| Formula | Symmetry | Method | Result | experiment |
|---|---|---|---|---|
| indium nitride InN | P4₂/mnm | HSE06 | calculated band gap 0.82 eV | InN (P63mc): band gap = 0.7 eV (approximate) |
| cesium hafnium tantalum telluride Cs₂Hf₁₁TaTe₈ | Cmmm | r²SCAN+rVV10 | bulk modulus K 46 GPa | - |